First-principles data

AgGa5Ru4 [P4/mmm] | r²SCAN | unscreened Drude ħω_p 5.30 eV | smallest principal value of unscreened ħω_p 3.42 eV | lowest volume plasmon energy Ep 19.25 eV | total solar absorptance of an opaque surface 44 % | luminous transmittance T_lum for a 10 nm thin film 34 % | width of the energy range where the principal components of Re ε differ in sign 0.00 eV
F6FrPu [R-3] | r2SCAN+U | E_hull 0.0 meV/atom | density 6.01 g cm⁻³
Cs2CuRuCl6 [P-3m1] | r2SCAN+rVV10 | product of resistivity and electron mean free path along the least favourable axis 807 ×10⁻¹⁶ Ω m² | transport spin polarization -100 %
Ir2RhZr3 [Immm] | r²SCAN | free-carrier plasma frequency 4.26 eV | √⟨v_F²⟩ 5.23 ×10⁵ m/s | figure of merit ρ0λ 15.1 ×10⁻¹⁶ Ω m² | ħω_p,min 2.67 eV | largest principal plasma frequency 5.22 eV | resistivity scaling figure of merit ρλ for the best axis 9.54 ×10⁻¹⁶ Ω m²
Tm4Os7Ge6 [Im-3m] | r²SCAN | 450 nm reflectance 43 % | 550 nm reflectance 46 % | 633 nm reflectance 46 % | 650 nm reflectance 49 %
Co4ScZn8 [I4/mmm] | r²SCAN | free-carrier plasma frequency 3.99 eV | √⟨v_F²⟩ 4.46 ×10⁵ m/s | figure of merit ρ0λ 15.6 ×10⁻¹⁶ Ω m² | ħω_p,min 3.08 eV | largest principal plasma frequency 4.38 eV | resistivity scaling figure of merit ρλ for the best axis 13.2 ×10⁻¹⁶ Ω m²
Bi2In2La [Cmcm] | r2SCAN+rVV10 | free-carrier plasma frequency 4.25 eV | √⟨v_F²⟩ 7.13 ×10⁵ m/s | figure of merit ρ0λ 21.6 ×10⁻¹⁶ Ω m² | ħω_p,min 2.20 eV | largest principal plasma frequency 5.30 eV | resistivity scaling figure of merit ρλ for the best axis 14.6 ×10⁻¹⁶ Ω m²
AlLa2Ni4Si [P-3m1] | r²SCAN | 400–700 nm absorption cross section per volume of a sphere in water in the small-particle limit 20 μm²/μm³ | 700–1350 nm absorption cross section per volume of a sphere in water in the small-particle limit 6.2 μm²/μm³
CoCuP [P4/nmm] | r²SCAN | product of resistivity and electron mean free path along the least favourable axis 14.4 ×10⁻¹⁶ Ω m² | transport spin polarization 26 %
Mg6NiCoO8 [P4/mmm] | r2SCAN+U | Pugh's ductility index (B/G) 1.40 | longitudinal sound velocity 8.86 km s⁻¹ | shear sound velocity 5.35 km s⁻¹ | Debye velocity 5.92 km s⁻¹ | Debye temperature 837 K | κph,min 2.5 W/m·K
Ba2GePt4Sn3 [P-4m2] | r²SCAN | mean net atomic charge of Ba from Bader analysis 1.31 e | mean net atomic charge of Pt from Bader analysis -1.12 e | mean net atomic charge of Sn from Bader analysis 0.56 e | mean net atomic charge of Ge from Bader analysis 0.18 e
H4Mg3O9Si2 [P31m] | r2SCAN+rVV10 | band gap pressure coefficient 20.2 meV/GPa | theoretical change in band gap per unit volumetric strain -1.35 eV | theoretical aV (lowest direct gap) -1.37 eV | bulk modulus 66.9 GPa
Cr2TiV6 [C2/m] | r²SCAN | local magnetic moment on Ti 0.11 μB | local magnetic moment on Cr -0.92 μB
HfNiRh2 [P4/mmm] | r²SCAN | abs(m_spin) on Ni (SOC) 0.62 μB | abs(m_spin) on Rh (SOC) 0.27 μB | spin contribution to the total magnetic moment with SOC 0.94 μB per formula unit
Na2Po [Fm-3m] | r2SCAN+rVV10 | shear modulus μ 10.8 GPa | modulus of elasticity in tension 27.2 GPa | Poisson ratio (ν) 0.26 | density 4.15 g cm⁻³ | bulk modulus 19.1 GPa | universal elastic anisotropy index 0.03 [measured: density 4.08 g/cm³ (fluorite type, calculated from lattice parameter)]
Ag3F12LiRb2 [R-3] | r2SCAN shifted to the HSE06 gap | real part of the refractive index at 589 nm with the electric field perpendicular to c 1.67 | n (E ∥ c, λ = 589 nm) 1.83